Computed values

In3AlAs4 (P-43m, no. 215), Ga_In, chemically ordered alloy, elemental reservoirs (Δμ_i = 0 for all species)
functional: DFT-HSE06
remark: not checked against measurements
energy of defect formation with the Fermi level at the gap centre: -0.17 eV
energetically most favorable charge state, Fermi level halfway between VBM and CBM: 0.00 e
defect formation energy at the valence band maximum (q = 0): -0.17 eV

gaseous SiH(CF3)⁺, doublet, cation of: hydrido(trifluoromethyl)silicon
functional: ωB97X-D3(BJ)
Hirshfeld atomic charge of Si: 0.82 e
Hirshfeld atomic charge of H: 0.04 e
Hirshfeld (stockholder) charge of the trifluoromethyl moiety: 0.14 e
Hirshfeld ρ_s(Si): 0.72
Hirshfeld ρ_s(H): 0.08
Hirshfeld-integrated spin density ρ_s on the trifluoromethyl group: 0.20

Ru(0001), with a full layer of H in fcc hollows, reacted AlMe2(OiPr) (split into C4H10AlO (on Ru) and CH4 (with H from the slab, with no bond to the surface)), coverage 0.99 per nm²
functional: r2SCAN on r2SCAN+rVV10 geometries
remark: other products may be lower
WF after adsorption: 4.44 eV

Mo(110), with half a layer of O in threefold hollows (2×1), surface Mo atom (bonded to H, O and 10 Mo, and to O of the adsorbate; 1.1 Å below the adsorbate-free surface's top heavy atom) beside reacted CF3COOH (split into C2F3O2 (on Mo) and H (on Mo)), coverage 0.89 per nm²
functional: r2SCAN on r2SCAN+rVV10 geometries
remark: other products may be lower
ground-state partial charge on Mo from Bader analysis: 0.68 e
Mo Bader charge (core-hole state, incl. hole charge): 0.22 e

amorphous InGaZnO4 of low density (5.53 g/cm³), Zn atom (bonded to 3 O; 2.33 Å from the defect) at interstitial H (charge -1; as a hydroxyl; nearest metals Zn at 2.3 Å, In at 2.5 Å, In at 2.6 Å, In at 3.0 Å and Ga at 3.5 Å)
functional: LAK on r2SCAN geometries
remark: such values missed their lab check; a learned potential made the glass; metals trap two of the electrons, and in HSE06 such forms are almost never as stable as charge +1; includes a lasting rearrangement of the glass
⁶⁷Zn quadrupolar coupling constant C_Q: 47.8 MHz

gaseous Mo(CO)5(CNMe), name: pentacarbonyl(methyl isocyanide)molybdenum
functional: ωB97M-V//ωB97X-D3(BJ)
Mo 4d contribution to the orbital from which the electron is removed in vertical ionisation: 65 %
O 2p contribution to the orbital from which the electron is removed in vertical ionisation: 16 %
C 2p contribution to the orbital from which the electron is removed in vertical ionisation: 12 %
N 2p contribution to the orbital from which the electron is removed in vertical ionisation: 4 %
RMS radius of the orbital vacated by vertical ionization: 1.9 angstrom

clean Cu(111) vs. amorphous SiO2 with 4.1 OH/nm², initial uptake of methoxo(methyl)bis(methylcyclopentadienyl)hafnium after the inhibitor butylphosphonic acid (100 Pa; a layer with a one-molecule gap in each cell wherever it stays), gas-phase precursor at a pressure of 10 Pa
functional: transition-state theory on r2SCAN+rVV10 (no better than guessing on published processes)
remark: this method missed its lab check on sticking probabilities; first steps on ideal surfaces, not a film's selectivity; one patch of a glass that a learned potential made; the reference surface relaxed to a lower form; the slab has a lower form; this approach missed its lab check on selectivity; uptake on Cu(111) may be too low; uptake on SiO2 is rough
log10[uptake rate on Cu(111) / uptake rate on SiO2] at 150 °C: -20.4
log10[uptake rate on Cu(111) / uptake rate on SiO2] at 250 °C: -16.4
log10[uptake rate on Cu(111) / uptake rate on SiO2] at 350 °C: -13.7

gas-phase reaction GaH3(OH2) → GaH3 + H2O
functional: CCSD(T)//PBE0-D3(BJ)
bond dissociation energy at 298 K (as an enthalpy): 47.2 kJ mol⁻¹

amorphous In-Ga-Zn-O (In:Ga:Zn = 3:1:1), O atom (bonded to 3 In; 3.92 Å from the defect) at an O vacancy holding one H (charge +1; as H on metal; the missing O was bonded to 2 In and 1 Ga; nearest metals Ga at 1.6 Å, In at 2.2 Å, In at 2.6 Å, In at 3.2 Å and In at 3.6 Å)
functional: HSE06 on r2SCAN geometries
remark: such values missed their lab check; a learned potential made the glass
C_Q(¹⁷O): -2.21 MHz

HfCp(NMe2)3 adsorbed on bare NiSi(010), in the setting Pnma, whose b is the shortest axis, associative (non-dissociative) adsorption at 0.44 nm⁻²
functional: r2SCAN+rVV10
remark: the thin slab distorts; the surface is metastable, as it has a lower form
surface deformation energy: 0.57 eV
molecular deformation energy on adsorption: 1.34 eV
interaction energy of the deformed adsorbate and surface: -4.30 eV
nonlocal dispersion contribution to the adsorption energy: -1.12 eV

YAl3N4 (Cm), interstitial Ru, an ordered alloy
functional: G0W0 from r2SCAN + r2SCAN relaxation energies
remark: a lower state may be missing; less sure for a partly filled d or f shell; the host's gap may be too narrow; not converged with the cell's size; not checked against measurements
(2−/1−) thermodynamic transition level above the valence band edge: 2.98 eV

Hf(NEtMe)4 adsorbed on a free monolayer of WSe2, associative (non-dissociative) adsorption at 0.66 nm⁻²
functional: rev-vdW-DF2//r2SCAN+rVV10
remark: not checked against measurements
electronic adsorption energy ΔE_ads, exothermic negative: -0.79 eV

Ge-doped antipolar orthorhombic Pbca ZrO2 with 6.25% of the cation sites occupied by Ge, polar-phase (111) in-plane lattice, ε_∥ = +3%, this phase in its lowest-energy epitaxial orientation, single quasirandom Zr30Ge2O64 supercell
functional: HSE06 on r2SCAN+rVV10 geometries
remark: not checked against measurements
energy relative to the monoclinic film: 98.2 meV per formula unit

Y-doped tetragonal (P42/nmc) ZrO2 with Y on 6.25% of cation sites and compensating vacancies on 1.56% of O sites, zero external stress, random alloy modelled by one Zr30Y2O63 SQS
functional: HSE06 on r2SCAN+rVV10 geometries
remark: not checked against measurements
calculated VBM–CBM gap (counting any defect levels): 5.65 eV

orthorhombic Pca2₁ HfO2 with Zr on 75% of cation sites, the dopants ordered in consecutive neighbouring cation planes perpendicular to the polar phase's a axis, stress: 0, cell: Zr24Hf8O64, polarization reversal path: lowest found without constraints, formula units switched: 32
functional: HSE06 on r2SCAN+rVV10 geometries
calculated VBM–CBM gap (at the transition state): 5.84 eV

4-layer stack of GaSe in AbbA BccB CaaC AbbA stacking, site order: bottom to top, uppercase = anion
functional: DFT (LDA)
remark: not checked against measurements
interlayer spacing between layers 1 and 2 from the bottom (nearest atomic planes): 3.098 angstrom
interlayer spacing between layers 2 and 3 from the bottom (nearest atomic planes): 3.097 angstrom
interlayer spacing between layers 3 and 4 from the bottom (nearest atomic planes): 3.098 angstrom

aqueous conversion of [W(OH)5(H2O)]⁻ (distorted octahedral, triplet) to [WO(OH)3]⁻ (square planar, singlet), balanced with H2O(l)
functional: r2SCAN-D4/SMD//B3LYP-D4 with no outer waters
remark: not checked against measurements
standard Gibbs energy difference (products − reactants) at 25 °C: -7.7 kJ mol⁻¹

InEt3 adsorbed on hydroxylated β-Ga2O3(010), with 5.8 terminal OH and 5.8 bridging OH per nm², associative (non-dissociative) adsorption at 0.73 nm⁻²
functional: r2SCAN+rVV10
remark: not checked against measurements
electronic adsorption energy ΔE_ads, exothermic negative: -1.33 eV

substrate-free Hf0.5Zr0.5O2 film with a thickness of 6 cation layers, cut parallel to the (001) plane of the polar Pca21 crystal, polar axis c, Hf and Zr in alternate planes, with 2 × (F⁻ added on the positive face and O replaced by F on the negative face) per 26 Å² cell, faces named by its polarization as cut
functional: one-shot HSE06 on r2SCAN+rVV10 orbitals and geometries
remark: not checked against measurements; the film left that phase as it relaxed, and what it became depends on the search; the k-mesh can miss a band edge
ionization potential of the positively poled surface: 8.40 eV
IP on the negative side of the polarization: 8.39 eV
electron affinity of the positive polar surface: 2.88 eV
electron affinity (negative polarization face): 2.87 eV
calculated VBM–CBM gap (counting any surface states): 5.52 eV

GaAs, Pt_Ga, spin-polarized, total moment 0 μB at charge state -1 and 1 μB at charge state -2
functional: DD-r2SCAN
remark: the spin is unsure; a lower electronic state was found; such values missed their lab check
Franck–Condon shift d_FC in charge state -1, from the geometry of charge state -2: 0.22 eV
electron–phonon coupling strength (Huang–Rhys factor) in charge state -1, from the geometry of charge state -2: 21
effective harmonic phonon energy of the q = -1 potential energy curve in the -1/-2 configuration coordinate diagram: 10 meV
Franck–Condon shift d_FC in charge state -2, from the geometry of charge state -1: 0.18 eV
electron–phonon coupling strength (Huang–Rhys factor) in charge state -2, from the geometry of charge state -1: 21
effective harmonic phonon energy of the q = -2 potential energy curve in the -1/-2 configuration coordinate diagram: 8 meV

P42/nmc ZrO2 containing 12.5 cation% Y, 6.25 cation% Ti and compensating vacancies on 3.12% of O sites, zero external stress, random alloy modelled by one Zr26Y4Ti2O62 SQS
functional: DFT-PBEsol
remark: the same calculation in r2SCAN+rVV10 missed its lab check; the polar phase is strongly distorted
energy above the polar orthorhombic phase (Pca2_1): -27.4 meV per formula unit

gaseous Ni(CO)2(SMe2), name: dicarbonyl(dimethyl sulfide)nickel
functional: ωB97M-V//ωB97X-D3(BJ)
remark: not checked against measurements; the double hybrid and the other functionals disagree
vertical ionization potential: 7.17 eV
AIE: 6.54 eV

CHCNC* dissociation into CHC* and CN* on the Al/Ir-terminated IrAl(110) surface
functional: rev-vdW-DF2
remark: this method missed its lab check
intrinsic activation energy of the surface step, from the adsorbed reactant: 0.30 eV

gaseous tetraisopropoxozirconium (Zr(OiPr)4), C atom (bonded to H, O and 2 C; one of 4 alike), isolated molecule
functional: RPBE ΔSCF on r2SCAN+rVV10 geometries
remark: its lab check passed, but lacked some of these elements
C 1s photoelectron peak position on a vacuum-referenced binding-energy scale calibrated with one experimental line: 291.61 eV
C 1s chemical shift referenced to the carbon atom bonded to 4 H in the free CH4 molecule: 0.77 eV